formula, system, method, remark, Hirshfeld (stockholder) charge of ruthenium in the product [e]
the gas-phase oxidative addition Ru(chd)(CO)2 + HF → RuH(chd)F(CO)2, "chd: 1,3-cyclohexadiene", ωB97X-D3(BJ), -, 0.34
gas-phase oxidative addition Ru(CH3)Cp(CO) + CH4 → RuH(CH3)2Cp(CO), -, ωB97X-D3(BJ), "a species has a lower, rearranged form; the path may end in a higher isomer of the product", 0.37